DFT results

K2Hf3Se6(10-1) surface (C2/m) by r²SCAN -> r2SCAN molecular adsorption energy of H2 -0.09 eV
PbZrO4(101) surface (I4_1/a) by r²SCAN -> surface energy per unit area 1.08 J/m^2